Computed values

dissociation of adsorbed PF into adsorbed F and P on the Ru/Si-terminated (110) surface of CsCl-type RuSi | rev-vdW-DF2 (remark: not checked against measurements) | ΔE of reaction with adsorbates at infinite separation: -0.48 eV
rutile GeO2 [P42/mnm], Ga on Ge's site next to a vacancy of O, charge +1, atom: O with 2 Ge at 1.79 to 1.99 Å and 1 Ga at 1.88 Å, 1.9 Å from the defect | HSE06 ΔSCF on r²SCAN geometries (remark: such values missed their lab check) | change in oxygen 1s binding energy from its perfect-crystal value: 0.55 eV
amorphous Ni60Nb40 with one Nb atom replaced by Ru, averaged over sites | r2SCAN meta-GGA (remark: a learned potential made the glass) | QB(Ru): -0.66 e | volume of the Bader basin of Ru: 17.8 Å^3 | on-site magnetic moment of Ru: 0.0 μB | nearest-neighbor distance of Ru: 2.62 angstrom
bare Mo(110) following bromine adsorption, 1.2 × 10¹⁴ cm⁻² Br added, 0.84 nm² supercell | r²SCAN+rVV10 (remark: from a provisional projection) | ICOHP(Br-Mo), mean for added Br bonded to 3 Mo: -1.92 eV | ICOBI bond index of the Br–Mo bonds, averaged over added Br with Mo coordination number 3: 0.31
HfZrO4 [#7], oxygen divacancy (Va_O–Va_O), polar orthorhombic phase, Hf and Zr in alternate (001) planes, charge +1, spin 1/2, on the O site with 1 Hf and 2 Zr at a mean 2.11 Å and the O site with 2 Hf and 2 Zr at a mean 2.19 Å, about C1 symmetry, nucleus: O with 2 Hf at 2.06 to 2.11 Å and 1 Zr at 2.11 Å, 3.29 Å from the atom with the most spin | PBEsol on HSE06 geometries | ¹⁷O A_iso: -4.52 MHz | anisotropic ¹⁷O hyperfine coupling constant b (A∥ = a + 2b): -3.45 MHz | ¹⁷O nuclear quadrupole coupling e²Qq/h: 0.93 MHz | atomic spin population (Voronoi partitioning): 0.039 electrons
aminated monoclinic HfO2(001), with 3.8 bridging NH2 and 3.8 bridging OH per nm², C atom (in C3H9Si; bonded to 3 H and Si; one of 3 alike) of reacted SiMe3Cl (split into C3H9Si (on N) and Cl (on Hf)), coverage 0.95 per nm² | HSE06 ΔSCF on r²SCAN+rVV10 geometries (remark: not checked against measurements; the surface is metastable, as it has a lower form; other products may be lower) | shift of the carbon 1s binding energy from that of carbon bonded to 3 H and one Si in trimethylsilyl chloride vapour: -1.05 eV
SO2 adsorbed on Si(100)-(2×1), with one Cl on each dimer atom, coverage 0.85 per nm², reacted: 1 of its O on 1 Si, its S on 1 Si, inserted into a surface bond, and in the surface 1 Si-Si bond opened | r²SCAN+rVV10 (remark: not checked against measurements; other products may be lower) | adsorption energy with surface reaction, referenced to the gas-phase molecule (exothermic negative): -0.33 eV
Ne–Sn pair (neutral atoms, isolated), lowest state identified, negative values mean the tin end is negative | scalar-relativistic r²SCAN | electric dipole moment at an internuclear distance of 0.5 Å: -1.19 D | electric dipole moment at an internuclear distance of 0.6 Å: -0.27 D | electric dipole moment at an internuclear distance of 0.7 Å: -0.60 D | electric dipole moment at an internuclear distance of 0.8 Å: -1.11 D | electric dipole moment at an internuclear distance of 0.9 Å: -3.42 D | electric dipole moment at an internuclear distance of 1 Å: -4.35 D
amorphous TiO2 with 4.1 OH/nm², reaction O-H* + Ru(tmm)(CO)3 → O-Ru(CO)3(tmm·H)* (Ru(tmm)(CO)3 = tricarbonyl(trimethylenemethane)ruthenium) at a full inhibitor layer of bis(dimethylamino)dimethylsilane (bound by SiMe2(NMe2)2 + H* → SiC4H12N* + C2H7N; 2.0 per nm²), surface cell area 1.46 nm² | r²SCAN+rVV10 (remark: an unconfirmed saddle; one patch of a glass that a learned potential made) | H–C distance between the reacting atoms in the transition state: 1.31 angstrom | Ru–O distance between the reacting atoms in the transition state: 3.15 angstrom | O–H distance between the reacting atoms in the transition state: 1.47 angstrom | Ru–C distance between the reacting atoms in the transition state: 2.39 angstrom
zinc-blende AlP [F-43m], F on P's site, charge +2, F relaxed off the site, no free-carrier scattering | r²SCAN + T-matrix and Boltzmann transport (remark: this method missed its lab check on dopants that give free carriers; the defect's scattering is probably a little low) | κph (T = 300 K, n_def = 1 × 10¹⁷ cm⁻³): 105 W/(m K) | lattice component of the thermal conductivity at room temperature with 1 × 10¹⁸ defects per cm³: 103 W/(m K) | phonon thermal conductivity at room temperature and a defect density of 1 × 10¹⁹ cm⁻³: 84.8 W/(m K) | lattice thermal conductivity at room temperature for a defect concentration of 1 × 10²⁰ cm⁻³: 40.9 W/(m K) | lattice part of the thermal conductivity at room temperature with 1 × 10²¹ defects per cm³: 14.1 W/(m K)
amorphous ternary oxide containing gallium and zinc in a mole ratio of 2 to 1, O atom (bonded to 2 Ga and 1 Zn; 2.93 Å from the defect) at an O vacancy (charge +2; the missing O was bonded to 3 Ga; nearest metals Ga at 2.4 Å, Ga at 2.5 Å, Ga at 2.6 Å, Ga at 2.8 Å and Zn at 3.0 Å) | r2SCAN meta-GGA (remark: not checked against measurements; a learned potential made the glass; includes a lasting rearrangement of the glass; without the cell's charged background, about 0.2 eV higher per unit of positive charge; with the core hole its sign may differ) | initial-state chemical shift of the O 1s binding energy from its mean in the defect-free film: 0.18 eV | initial-state ΔBE(O 1s) vs. the same atom without the defect: -0.13 eV
SiF4 adsorbed on Si-terminated ZrSi2(021) (axes c < a < b) | rev-vdW-DF2 | d_max(F-Si) within the adsorbate: 1.58 angstrom
As2Se3 [#12], As-site La, 4i Wyckoff site, 3 Se neighbours, mean distance 2.47 Å | HSE06 hybrid DFT | distance between La and its nearest neighbor Se in the 0 charge state: 3.01 angstrom | Δr(La) from the lattice site, q = 0: 1.00 angstrom
one added water molecule (whole or as two hydroxyls) in amorphous In-Zn oxide (In:Zn = 1:5), at a site beside a void where it rests at charge 0 as two hydroxyls, with O bonded to Zn at 1.94 Å, Zn at 2.08 Å, Zn at 2.12 Å, and O bonded to Zn at 1.95 Å, Zn at 1.99 Å, Zn at 2.44 Å | r2SCAN meta-GGA (remark: a learned potential made the glass; not checked against measurements, and a related check on crystals missed; one site in one model; includes a lasting rearrangement of the glass) | relative energy of the two-OH form (intact molecule taken as zero): -0.85 eV
amorphous phase of In-Ga-Zn-O with 4:2:3 cation stoichiometry, O atom (bonded to 2 In and 1 Ga; 3.51 Å from the defect) at interstitial H (charge +1; as a hydroxyl; nearest metals Zn at 2.3 Å, In at 2.4 Å, Ga at 2.5 Å, Zn at 2.7 Å and In at 3.0 Å) | r2SCAN meta-GGA (remark: such values missed their lab check; a learned potential made the glass; includes a lasting rearrangement of the glass) | oxygen-17 quadrupolar coupling C_Q: 4.56 MHz | η (EFG): 0.85
an isolated pair of neutral Cr and Nb atoms, lowest electronic state found, head-on collision, by centre-of-mass energy | scalar-relativistic MP2 (remark: not checked against measurements; far from CCSD(T), as second order isn't enough) | minimum approach distance at an energy of 10 eV: 1.292 angstrom | minimum approach distance at an energy of 30 eV: 1.176 angstrom
clean Si(001)-2×1, calculated in a cell of four dimers, neutral Ge atom on Si's site, cell area 1.18 nm² | r²SCAN+rVV10 (remark: its k-points omit Γ, so the gap may be too wide) | highest occupied level of the slab (with Ge in the top atomic layer, relative to vacuum): -5.30 eV | lowest unoccupied level of the slab (with Ge in the top atomic layer, relative to vacuum): -4.86 eV | highest occupied level of the slab (with Ge in the second atomic layer, relative to vacuum): -5.34 eV | lowest unoccupied level of the slab (with Ge in the second atomic layer, relative to vacuum): -4.87 eV
amorphous phase of In-Ga-Zn-O with 1:2:1 cation stoichiometry, H on metal at interstitial H (charge -1) | r2SCAN meta-GGA (remark: such values missed their lab check, which had only other elements; a learned potential made the glass; most sites include a lasting rearrangement of the glass; most sites probably have a lower form) | mean magnitude of the ²H quadrupolar coupling constant C_Q over 15 sites: 0.059 MHz | minimum magnitude of the ²H quadrupolar coupling constant C_Q over 15 sites: 0.031 MHz | largest absolute ²H quadrupole coupling constant C_Q among 15 sites: 0.080 MHz | standard deviation (1σ) of the magnitude of the ²H quadrupolar coupling constant C_Q over 15 sites: 0.014 MHz | size of the quadrupole coupling C_Q of ²H (mean over the 6 sites where it's bonded to 1 Ga and 1 Zn): 0.062 MHz | size of the quadrupole coupling C_Q of ²H (mean over the 4 sites where it's bonded to 1 In and 1 Zn): 0.053 MHz
loss of one Cl atom from adsorbed MoCl5 to the surface, forming MoCl4* and Cl*, on Si-terminated MoSi2(112) in the tetragonal phase | harmonic transition-state theory on optB88-vdW//rev-vdW-DF2 (remark: the same calculation in rev-vdW-DF2 missed its lab check on barriers) | log10 of the rate constant of the forward reaction in s⁻¹ at 200 °C: 12.9 | log10 of the rate constant of the forward reaction in s⁻¹ at 300 °C: 12.9 | log10 of the rate constant of the forward reaction in s⁻¹ at 400 °C: 13.0 | log10 of the site-normalized backward rate constant in s⁻¹ at unit coverages, 300 °C: 6.7 | log10 of the reaction probability per gas-surface collision at 300 °C: 0.0
(010) surface of fluorinated β-Ga2O3, 11.6 F atoms/nm², reaction Ga(OCH3)* + 2 F* → Ga vacancy + GaF2(OCH3)(g) at a top Ga atom (originally bonded to 3 F and 2 O), 1.37 nm² supercell | HSE06-D3(BJ)//r²SCAN+rVV10 (remark: not checked against measurements; the surface is metastable, as it has a lower form) | E_des(etch product): 4.77 eV
SiI4* → SiI3* + I* on the Si-terminated CoSi2(111) surface | r²SCAN+rVV10//rev-vdW-DF2 (remark: the same calculation in rev-vdW-DF2 missed its lab check) | activation energy (Ea) relative to the adsorbed reactant state: 0.25 eV | transition-state energy relative to the gas-phase reactant: -0.46 eV
6.25% Si-substituted polar orthorhombic ZrO2 (Pca21) with layer-by-layer dopant filling of adjacent cation planes normal to b, fully relaxed Zr30Si2O64 supercell, single-domain, x_1 along the long axis and x_3 along P, with P referenced to fluorite | r²SCAN+rVV10 (remark: not checked against measurements) | stiffness tensor element c44: 75 GPa | stiffness tensor element c55: 61 GPa | stiffness tensor element c66: 99 GPa
amorphous SiO2 with 4.1 OH/nm², reaction O-H* + ZrCl4 → O-ZrCl3* + HCl at a full inhibitor layer of (dimethylamino)trimethylsilane (bound by SiMe3(NMe2) + H* → SiC3H9* + C2H7N; 2.8 per nm²), 1.45 nm² supercell, gas pressure 10 Pa | transition-state theory on ωB97M-V//r²SCAN+rVV10 (remark: not checked against measurements; one patch of a glass that a learned potential made; the slab has a lower form; with estimated vibrations) | common logarithm of the net per-site reaction rate in s⁻¹ at 150 °C, competition from other reactions ignored: -5.9 | common logarithm of the net per-site reaction rate in s⁻¹ at 250 °C, competition from other reactions ignored: -5.0 | common logarithm of the net per-site reaction rate in s⁻¹ at 350 °C, competition from other reactions ignored: -4.4
N vacancy in a TiN(001)–a-HfO2–TiN(001) sandwich containing 5.2 surplus O atoms per nm², 4.3 Å into the electrode, measured from interface 1, bonded to 6×Ti, 8.6×10¹³/cm² | r2SCAN meta-GGA (remark: one site in one model; includes another atom's leaving its site) | shortest distance across the vacancy, Ti-Ti: 3.09 angstrom